SrZrNSF (Pmmn) by the RPA on formation and cohesion (on r2SCAN's orbitals) (remark: from hcp Zr) → RPA-calculated E$_{form}$ -2.65 eV/atom
Ba5TeS4 (I4/m) by the RPA on formation and cohesion (on r2SCAN's orbitals) → RPA-calculated E$_{form}$ -2.33 eV/atom, atomisation energy per atom within the random phase approximation (RPA) 4.54 eV/atom